Calculated properties

With harmonic transition-state theory on RPBE//rev-vdW-DF2, we obtain for Cl loss from SiH2Cl2* to give SiH2Cl* and Cl* on the Si-terminated (10-12) facet of NbSi2 already carrying 16.3 F adatoms per nm² (supercell area of 1.53 nm²) (remark: the surface itself rearranges; the layer rearranges into a lower form than its reference; it may split as it lands; the layer has a lower arrangement that the search missed; the barrier may be far too high, as the path may not begin at the reactant's lowest pose; counts from the reactant's rearranged layer; the top may be too high, as its layer is in a higher form than the reactant's; may include a further rebuilding of the surface; the reactant is unbound in this method, so this means little) a log10 of the forward rate coefficient in s⁻¹ at 200 °C of -52.4, a log10 of the forward rate coefficient in s⁻¹ at 300 °C of -41.1 and a log10 of the forward rate coefficient in s⁻¹ at 400 °C of -33.2.

With HISS, we obtain for Si on Ga's site next to a vacancy of Ga in wurtzite GaN in P63mc (net spin 2 μB at charge 0 and 1 μB at charge -1) (remark: the spin is unsure; such values missed their lab check) a vertical photoluminescence energy for electron capture at charge 0 of 1.39 eV, an E_opt (vertical), electron photoionization to the conduction band from charge -1 of 2.84 eV, a vertical photoluminescence energy for hole capture at charge -1 of 1.22 eV and an E_abs for hole photoemission to the valence band from q = 0 (vertical) of 2.67 eV.

With binary-encounter-Bethe (BEB) theory on G0W0 levels//ωB97X-D3(BJ), we obtain for gaseous WO(NH2) (name: amidooxotungsten) (remark: not checked against measurements) a peak electron-impact total ionization cross section (TICS) of 10.2 Å² and a peak position of the electron-impact ionization cross section of 74 eV.

Calculations on the aqueous reaction of water with the SiGe model cluster Si(GeH3)3-OH that breaks the Si–O bond (associative mechanism, in pure water, 3 extra water molecules treated explicitly) with PBE0-D3(BJ)/SMD//B3LYP-D4 (remark: this method missed its lab check) yield a free energy of activation ΔG_act (25 °C, max. rise from reactants or any prior minimum) of 79.2 kJ mol⁻¹ and a log10 of the Eyring rate constant per bond (s⁻¹) in pure water at 25 °C of -1.1.